compound	symmetry	system	functional	remark	calculated band gap Eg [eV]	measured
(11-20) Zr2O surface	P-3m1	4.9 Å thick	HSE12	-	0.00	-
Zn3Ru6VNb2	Immm	-	PBEsol	-	0.00	-
(010) α-OsP4 surface	P2_1/c	18.7 Å thick	HISS	-	1.27	bulk OsP4 (r, CdP4 type, P21/c): band gap 0.4 eV (powder, 300 to 500 K, thermal gap, twice the resistivity activation energy, resistivity vs temperature)
Ga4NP2Sb	Fmm2	-	PBEsol	-	0.95	-
cubic SnSrO3	Pm-3m	-	PBEsol	-	1.35	SnSrO3 (Pnma): band gap 4.0 eV (approximate value)
RhFe5	-	(100)-cut slab, thickness: approx. 13 Å	HSE06	-	0.00	-
BaSbSe2F	P2_1/c	-	HSE06+D3	-	2.03	-
Mo3Ta3C5N	P2	-	OFR2	-	0.00	-
NiCo3O8	R-3m	two-dimensional structure, thickness 1 layer	HSE06	doubtful	2.62	-
CoFe4	Fmmm	-	HSE06	-	0.00	-
Mg2GeO4	P-3m1	-	LDA	-	3.39	Mg2GeO4 (spinel, Fd-3m): optical gap 5.1 eV (film, spectroscopic ellipsometry)
(010) HPbOI surface	Pnma	4.2 Å thick	r2SCAN	-	3.07	-
Ca2LaZn2Ga2	R-3m	(11-20) surface, 6.6 Å film	HSE06	-	0.00	-
Al4Sc3LaO12	Im-3m	-	mBJ	-	2.43	-
Mo2WO6	P4_2/mnm	-	HSE06	-	0.00	-
ScAsS4	P-1	-	sX-LDA	-	1.91	-